Relaxed structures from a DFT study of In on Ga's site at the perfect screw dislocation in GaP (F-43m)

They can include metastable forms and reference structures, such as a clean host or a free molecule. Learned potentials proposed many of the starting structures, and made any amorphous part.

The defect in the dipole's cell (Ga287InP288), relaxed in r2SCAN:
576
Lattice="20.4179 -18.8984 1.9269 19.8643 18.8984 -1.9277 0 0 15.4207" pbc="T T T"
Ga 28.944 9.841 -0.941
P 13.311 8.981 -0.71
P 26.701 9.11 -0.734
Ga 13.306 6.622 -0.642
Ga 15.535 9.786 -0.568
Ga 24.45 13.036 -0.574
P 17.796 5.888 -0.48
P 24.482 5.944 -0.544
Ga 20.018 6.696 -0.466
P 20.008 9.057 -0.506
Ga 22.233 9.865 -0.546
P 15.533 12.146 -0.533
P 22.224 12.227 -0.487
Ga 17.753 12.957 -0.451
Ga 17.825 3.53 -0.34
P 17.732 15.316 -0.309
Ga 19.943 16.137 -0.283
Ga 39.157 0.387 0.024
Ga 28.831 0.544 0.047
P 19.873 18.492 -0.029
Ga 5.565 0.46 0.098
P 24.703 -3.513 0.38
Ga 13.575 -2.842 0.368
P 5.475 2.807 0.371
Ga 34.586 3.472 0.405
Ga 26.929 -2.699 0.469
P 32.361 2.64 0.561
Ga 7.7 3.555 0.61
Ga 11.349 -6.051 0.741
P 11.393 -3.733 0.661
P 7.701 5.925 0.713
P 29.222 -6.677 0.82
Ga 30.08 6.692 0.861
P 30.083 9.055 0.939
Ga 9.933 6.669 1.032
P 9.939 9.035 0.955
P 9.088 -6.697 1.07
Ga 31.441 -5.904 1.161
Ga 27.826 3.699 1.227
P 27.82 6.025 1.151
Ga 12.18 9.779 1.17
Ga 25.588 9.888 1.238
P 31.418 -3.507 1.257
P 12.238 2.678 1.296
P 14.439 5.855 1.329
P 25.589 12.254 1.308
Ga 16.664 6.656 1.425
Ga 23.365 6.728 1.392
P 16.657 9.017 1.376
P 23.359 9.09 1.365
Ga 18.881 9.824 1.422
Ga 14.404 12.932 1.379
P 4.554 -3.498 1.519
Ga 33.665 -2.807 1.528
Ga 6.767 -2.662 1.451
P 10.302 -0.552 1.503
P 25.632 2.795 1.518
Ga 14.453 3.493 1.472
P 21.142 5.919 1.469
P 18.871 12.185 1.471
Ga 21.092 12.995 1.465
P 18.949 2.742 1.623
Ga 21.163 3.558 1.606
P 21.059 15.353 1.617
P 33.52 -0.456 1.829
Ga 12.44 0.354 1.846
Ga 25.571 0.419 1.824
P 16.82 -0.434 1.95
P 23.391 -0.383 1.902
Ga 2.199 0.422 1.926
Ga 19.024 0.388 1.899
Ga 35.769 0.36 1.929
P 6.686 -0.323 2.005
P 19.226 -16.156 2.2
Ga 21.44 -15.337 2.216
P 21.331 -3.549 2.203
Ga 16.884 -2.79 2.19
Ga 23.544 -2.73 2.243
P 19.144 -6.717 2.35
P 14.672 -3.603 2.315
P 35.727 2.707 2.287
Ga 4.361 3.586 2.31
P 21.416 -12.977 2.35
Ga 16.937 -12.249 2.392
Ga 23.639 -12.173 2.424
P 16.931 -9.885 2.444
Ga 19.156 -9.078 2.397
Ga 14.683 -5.962 2.443
Ga 21.365 -5.908 2.355
P 14.71 -13.055 2.485
P 23.636 -9.81 2.454
P 25.865 -6.641 2.515
P 28.134 -3.481 2.54
Ga 10.196 -2.8 2.499
Ga 25.862 -9.003 2.584
P 8.825 2.885 2.623
Ga 31.235 3.532 2.627
Ga 12.459 -9.105 2.651
P 12.46 -6.749 2.666
Ga 28.106 -5.86 2.693
In 28.933 0.524 2.739
P 31.236 5.894 2.72
Ga 8.744 0.564 2.896
Ga 28.949 9.856 2.918
P 11.079 5.869 3.025
P 32.601 -6.762 3.084
Ga 7.963 -5.861 3.059
P 28.977 3.001 3.118
Ga 11.078 3.497 3.122
Ga 26.709 6.744 3.14
P 13.3 9.013 3.148
P 26.71 9.104 3.138
P 7.987 -3.484 3.22
Ga 13.308 6.647 3.215
Ga 30.357 -2.83 3.281
P 24.485 5.949 3.313
P 20.006 9.051 3.347
Ga 15.53 9.797 3.286
Ga 22.23 9.858 3.309
P 15.523 12.159 3.32
Ga 24.448 13.028 3.275
P 34.812 -3.606 3.435
Ga 24.505 3.588 3.434
P 17.789 5.877 3.375
Ga 20.013 6.689 3.388
P 22.223 12.22 3.366
Ga 17.746 12.964 3.405
Ga 3.408 -2.723 3.504
P 15.589 2.701 3.457
Ga 17.811 3.516 3.516
P 17.718 15.325 3.548
Ga 37.026 -2.791 3.558
P 22.289 2.777 3.55
Ga 19.932 16.143 3.576
P 3.267 -0.377 3.834
P 20.145 -0.406 3.847
P 26.743 -0.374 3.766
P 36.966 -0.433 3.796
Ga 15.628 0.356 3.819
Ga 22.336 0.422 3.818
Ga 39.171 0.388 3.846
P 19.849 18.498 3.838
P 13.381 -0.459 3.919
Ga 32.609 0.348 3.921
Ga 5.447 0.428 3.918
P 22.565 -16.122 4.121
P 18.007 -3.58 4.13
Ga 20.218 -2.761 4.104
Ga 18.087 -15.381 4.157
P 24.676 -3.522 4.233
Ga 13.524 -2.809 4.222
P 5.487 2.798 4.227
P 18.065 -13.019 4.299
Ga 20.288 -12.209 4.286
P 20.279 -9.848 4.327
P 22.491 -6.682 4.308
Ga 18.031 -5.938 4.272
Ga 26.883 -2.692 4.305
P 30.518 -0.612 4.337
Ga 34.597 3.496 4.279
P 24.759 -12.954 4.358
Ga 15.818 -9.103 4.389
Ga 22.504 -9.043 4.365
P 15.812 -6.744 4.356
Ga 24.715 -5.879 4.399
P 32.382 2.678 4.446
Ga 13.602 -12.252 4.457
Ga 26.984 -12.169 4.53
P 13.597 -9.899 4.529
P 26.984 -9.812 4.535
P 11.277 -3.508 4.497
Ga 7.69 3.672 4.506
Ga 11.299 -5.903 4.59
P 7.684 6.001 4.582
P 29.231 -6.706 4.679
Ga 30.074 6.676 4.714
Ga 29.22 -9.066 4.758
P 9.942 9.043 4.813
P 30.08 9.042 4.79
P 9.08 -6.673 4.933
Ga 9.937 6.681 4.886
Ga 31.496 -6.078 5.018
P 27.837 5.944 5.037
P 31.547 -3.766 5.111
Ga 27.835 3.575 5.141
Ga 12.182 9.776 5.063
Ga 25.578 9.892 5.091
P 12.224 2.63 5.181
P 14.433 5.838 5.18
Ga 23.359 6.723 5.248
P 16.656 9.013 5.226
P 23.354 9.085 5.221
P 25.574 12.25 5.167
Ga 6.786 -2.698 5.279
Ga 14.446 3.468 5.334
P 21.137 5.919 5.323
Ga 16.659 6.649 5.279
Ga 18.881 9.823 5.274
P 18.874 12.186 5.321
Ga 14.408 12.923 5.251
Ga 21.097 12.998 5.316
P 4.561 -3.512 5.367
Ga 33.722 -2.847 5.388
P 25.615 2.804 5.374
Ga 8.715 0.522 5.514
P 18.947 2.741 5.473
Ga 21.162 3.56 5.456
P 21.07 15.36 5.464
P 33.806 -0.489 5.718
P 16.816 -0.441 5.745
Ga 19.011 0.386 5.723
Ga 25.676 0.455 5.661
P 6.578 -0.373 5.793
P 23.466 -0.368 5.771
Ga 2.192 0.422 5.811
Ga 35.95 0.365 5.795
Ga 12.35 0.318 5.914
P 19.225 -16.158 6.049
Ga 16.876 -2.795 6.03
Ga 21.44 -15.342 6.066
P 14.665 -3.612 6.138
P 21.341 -3.541 6.068
Ga 23.555 -2.718 6.107
P 35.761 2.706 6.139
P 21.417 -12.983 6.203
P 19.149 -6.711 6.211
Ga 21.371 -5.902 6.215
Ga 4.358 3.585 6.15
Ga 16.943 -12.24 6.252
Ga 23.639 -12.177 6.28
P 16.935 -9.878 6.305
P 23.631 -9.817 6.308
Ga 19.159 -9.073 6.256
Ga 14.68 -5.971 6.284
P 14.718 -13.04 6.353
Ga 25.86 -9.028 6.435
P 25.852 -6.667 6.364
P 28.088 -3.525 6.358
P 8.82 2.76 6.413
Ga 12.454 -9.111 6.473
P 12.452 -6.751 6.463
Ga 28.084 -5.886 6.536
Ga 31.185 3.497 6.5
Ga 10.195 -2.894 6.567
P 30.461 -0.602 6.605
P 31.207 5.868 6.58
Ga 28.944 9.84 6.771
Ga 7.943 -5.873 6.927
Ga 30.341 -2.928 6.914
P 10.288 -0.57 6.909
P 11.066 5.863 6.876
P 32.602 -6.768 7.006
P 28.965 2.757 7.032
Ga 11.039 3.497 6.952
Ga 26.697 6.756 6.972
P 13.313 8.976 7.004
P 26.702 9.107 6.983
P 7.947 -3.511 7.106
Ga 13.307 6.619 7.07
Ga 15.536 9.783 7.143
Ga 24.449 13.037 7.136
P 17.795 5.888 7.23
P 24.481 5.945 7.168
Ga 20.017 6.697 7.243
P 20.007 9.058 7.203
Ga 22.232 9.866 7.163
P 15.535 12.143 7.178
P 22.223 12.228 7.223
P 34.815 -3.617 7.325
P 15.613 2.708 7.317
Ga 24.497 3.584 7.304
Ga 17.754 12.955 7.26
Ga 37.025 -2.796 7.43
Ga 3.421 -2.714 7.353
P 22.279 2.777 7.404
Ga 17.824 3.53 7.37
P 17.735 15.315 7.403
Ga 19.945 16.137 7.428
Ga 32.516 0.31 7.559
P 3.348 -0.365 7.694
P 20.112 -0.403 7.693
P 26.717 -0.378 7.661
P 36.976 -0.442 7.717
Ga 15.787 0.366 7.668
Ga 22.317 0.42 7.65
Ga 39.167 0.387 7.736
P 19.877 18.492 7.684
P 13.637 -0.486 7.755
Ga 5.565 0.46 7.808
Ga 28.855 0.518 7.94
P 22.559 -16.12 7.98
Ga 18.106 -15.369 8.014
P 17.989 -3.576 7.984
Ga 20.203 -2.758 7.956
Ga 20.296 -12.204 8.14
Ga 18.019 -5.936 8.127
P 24.7 -3.517 8.09
Ga 13.574 -2.842 8.078
P 5.475 2.806 8.081
Ga 34.59 3.47 8.118
P 18.076 -13.012 8.155
P 24.761 -12.952 8.216
P 20.285 -9.845 8.182
Ga 15.804 -9.103 8.245
Ga 22.509 -9.039 8.221
P 15.796 -6.741 8.212
P 22.5 -6.679 8.165
Ga 26.925 -2.703 8.179
Ga 13.577 -12.254 8.316
Ga 24.725 -5.876 8.252
P 32.37 2.628 8.273
Ga 7.7 3.555 8.32
Ga 26.981 -12.149 8.415
P 13.571 -9.885 8.385
P 26.985 -9.794 8.404
P 11.393 -3.733 8.372
P 7.701 5.925 8.424
P 29.224 -6.684 8.531
Ga 11.348 -6.051 8.452
Ga 29.228 -9.052 8.617
Ga 30.078 6.684 8.571
P 30.082 9.048 8.65
Ga 9.933 6.668 8.743
P 9.94 9.034 8.666
P 9.088 -6.698 8.782
Ga 31.447 -5.925 8.877
Ga 27.832 3.67 8.941
P 27.824 6.002 8.87
Ga 12.181 9.775 8.885
Ga 25.586 9.891 8.948
P 31.432 -3.535 8.972
P 12.237 2.678 9.007
P 14.439 5.854 9.041
P 25.588 12.257 9.019
Ga 16.664 6.655 9.136
Ga 23.361 6.729 9.102
P 16.658 9.016 9.087
P 23.358 9.091 9.075
Ga 18.881 9.824 9.133
Ga 14.408 12.927 9.092
P 4.554 -3.497 9.229
Ga 33.674 -2.817 9.24
Ga 6.766 -2.661 9.162
P 10.301 -0.552 9.213
P 25.628 2.796 9.226
Ga 14.453 3.492 9.183
P 21.139 5.92 9.179
P 18.871 12.184 9.182
Ga 21.092 12.995 9.175
P 18.946 2.742 9.333
Ga 21.16 3.559 9.314
P 21.06 15.353 9.328
P 33.548 -0.465 9.544
Ga 25.588 0.424 9.536
P 23.405 -0.38 9.621
Ga 2.202 0.423 9.637
Ga 12.439 0.354 9.556
Ga 19.018 0.388 9.61
Ga 35.787 0.358 9.64
P 16.816 -0.435 9.66
P 6.686 -0.323 9.715
P 19.229 -16.155 9.911
Ga 21.442 -15.335 9.927
P 21.333 -3.548 9.914
Ga 16.883 -2.792 9.901
P 14.67 -3.605 10.025
Ga 23.547 -2.726 9.953
P 35.733 2.706 9.999
Ga 4.362 3.587 10.021
P 21.417 -12.976 10.061
Ga 16.937 -12.25 10.103
Ga 23.639 -12.172 10.135
Ga 19.156 -9.078 10.108
P 19.145 -6.716 10.061
Ga 21.367 -5.906 10.066
P 14.71 -13.058 10.196
P 16.931 -9.886 10.155
P 23.636 -9.809 10.164
P 25.865 -6.641 10.224
Ga 14.681 -5.964 10.154
P 28.13 -3.487 10.24
Ga 10.195 -2.799 10.209
Ga 25.862 -9.003 10.295
P 8.825 2.885 10.334
Ga 31.22 3.496 10.329
Ga 12.457 -9.109 10.361
P 12.459 -6.753 10.377
Ga 28.105 -5.863 10.4
P 31.221 5.867 10.429
Ga 28.883 0.563 10.548
Ga 8.744 0.564 10.607
Ga 28.948 9.856 10.626
P 11.079 5.869 10.736
P 32.604 -6.768 10.8
Ga 7.963 -5.86 10.769
P 28.966 2.884 10.824
Ga 11.078 3.497 10.833
Ga 26.705 6.746 10.843
P 26.709 9.106 10.845
P 7.986 -3.483 10.93
Ga 13.308 6.646 10.928
P 13.301 9.013 10.862
Ga 30.344 -2.814 10.954
P 24.482 5.951 11.022
Ga 15.531 9.796 10.998
Ga 22.23 9.859 11.019
P 15.524 12.158 11.034
Ga 24.447 13.031 10.985
P 34.817 -3.611 11.149
Ga 24.499 3.591 11.139
P 17.789 5.877 11.086
Ga 20.011 6.69 11.098
P 20.005 9.051 11.058
P 22.223 12.22 11.077
Ga 17.746 12.964 11.117
Ga 3.408 -2.722 11.215
P 15.588 2.701 11.168
Ga 17.81 3.516 11.227
Ga 37.029 -2.794 11.27
P 22.284 2.779 11.258
P 17.718 15.324 11.261
Ga 19.932 16.143 11.288
P 3.267 -0.376 11.546
P 36.97 -0.436 11.511
P 26.828 -0.325 11.452
Ga 15.625 0.355 11.529
Ga 22.329 0.423 11.522
P 13.379 -0.459 11.63
P 20.14 -0.407 11.555
Ga 5.447 0.428 11.629
Ga 32.598 0.353 11.603
Ga 39.174 0.388 11.559
P 19.848 18.498 11.552
P 22.566 -16.121 11.832
P 18.007 -3.582 11.841
Ga 20.218 -2.761 11.814
Ga 18.092 -15.379 11.868
P 24.695 -3.499 11.94
Ga 13.523 -2.809 11.932
P 30.461 -0.563 11.911
P 5.487 2.799 11.938
P 18.067 -13.018 12.01
Ga 20.29 -12.206 11.996
P 20.282 -9.844 12.037
P 22.5 -6.673 12.018
Ga 18.029 -5.941 11.982
Ga 26.908 -2.663 12.007
Ga 34.599 3.496 11.987
P 24.76 -12.953 12.068
Ga 15.813 -9.109 12.099
Ga 22.508 -9.036 12.075
P 15.81 -6.749 12.066
Ga 24.726 -5.864 12.107
Ga 13.59 -12.268 12.168
Ga 26.985 -12.167 12.24
P 13.59 -9.91 12.239
P 26.985 -9.809 12.246
P 11.277 -3.508 12.208
P 32.383 2.679 12.154
Ga 7.69 3.673 12.216
Ga 11.299 -5.903 12.3
P 7.685 6.003 12.293
P 29.23 -6.702 12.388
Ga 30.073 6.675 12.418
Ga 29.221 -9.063 12.468
P 9.942 9.047 12.524
P 30.079 9.041 12.498
P 9.08 -6.673 12.642
Ga 9.938 6.683 12.597
Ga 31.491 -6.058 12.72
P 27.836 5.943 12.732
P 31.535 -3.739 12.802
Ga 27.831 3.577 12.819
Ga 12.179 9.788 12.771
Ga 25.576 9.895 12.798
P 12.225 2.63 12.892
P 14.433 5.837 12.892
P 16.656 9.013 12.938
P 23.354 9.086 12.931
P 25.573 12.252 12.876
Ga 6.786 -2.697 12.99
Ga 14.446 3.468 13.046
P 21.136 5.92 13.033
Ga 16.659 6.649 12.99
Ga 23.358 6.723 12.958
Ga 18.881 9.823 12.986
P 18.874 12.186 13.032
Ga 14.405 12.928 12.961
Ga 21.097 12.998 13.027
P 4.561 -3.51 13.078
Ga 33.717 -2.845 13.093
P 25.612 2.81 13.078
Ga 8.716 0.522 13.224
P 18.946 2.741 13.184
Ga 21.161 3.561 13.166
P 21.07 15.359 13.175
Ga 25.679 0.461 13.342
P 33.782 -0.487 13.415
Ga 19.008 0.386 13.431
P 6.579 -0.372 13.503
P 16.814 -0.442 13.455
P 23.469 -0.366 13.465
Ga 2.192 0.422 13.523
Ga 35.934 0.363 13.5
Ga 12.35 0.318 13.626
Ga 16.875 -2.795 13.74
P 19.227 -16.158 13.761
Ga 21.441 -15.341 13.777
P 14.664 -3.613 13.848
P 21.345 -3.539 13.776
Ga 23.56 -2.714 13.814
P 35.758 2.705 13.849
P 21.418 -12.981 13.914
P 19.151 -6.71 13.921
Ga 21.374 -5.9 13.925
Ga 4.358 3.586 13.861
Ga 16.942 -12.239 13.961
Ga 23.64 -12.174 13.99
P 16.935 -9.877 14.015
P 23.632 -9.814 14.018
Ga 19.16 -9.072 13.966
Ga 14.679 -5.971 13.993
P 14.717 -13.04 14.063
Ga 25.861 -9.024 14.145
P 25.854 -6.661 14.073
P 28.087 -3.517 14.065
P 8.821 2.761 14.123
Ga 12.453 -9.113 14.182
P 12.451 -6.753 14.172
Ga 28.086 -5.88 14.245
P 30.44 -0.574 14.201
Ga 31.188 3.509 14.202
Ga 10.195 -2.894 14.277
P 31.207 5.877 14.288
Ga 7.943 -5.873 14.636
Ga 30.332 -2.895 14.603
P 10.289 -0.569 14.62
P 11.066 5.864 14.586
P 32.596 -6.752 14.711
P 28.954 2.803 14.721
Ga 11.039 3.498 14.662
Ga 26.696 6.76 14.671
P 7.947 -3.51 14.816
P 34.808 -3.612 15.034
P 15.614 2.708 15.028
Ga 24.499 3.582 15.015
Ga 37.019 -2.794 15.14
Ga 3.421 -2.714 15.064
P 22.28 2.778 15.113
Ga 32.487 0.326 15.251
Ga 22.317 0.421 15.35
P 3.348 -0.365 15.405
P 20.112 -0.403 15.398
P 26.694 -0.375 15.35
P 36.961 -0.441 15.425
Ga 15.789 0.365 15.38
P 13.639 -0.486 15.466
P 22.559 -16.12 15.691
Ga 18.104 -15.37 15.723
P 17.99 -3.575 15.693
Ga 20.204 -2.757 15.664
Ga 20.296 -12.204 15.85
Ga 18.02 -5.936 15.836
P 18.075 -13.012 15.864
P 24.762 -12.951 15.926
P 20.286 -9.844 15.892
Ga 22.51 -9.038 15.931
P 15.797 -6.739 15.922
P 22.501 -6.678 15.875
Ga 13.579 -12.25 16.026
Ga 15.804 -9.102 15.955
Ga 24.727 -5.874 15.964
Ga 26.982 -12.148 16.125
P 13.572 -9.882 16.095
P 26.986 -9.792 16.114
Ga 29.228 -9.048 16.327
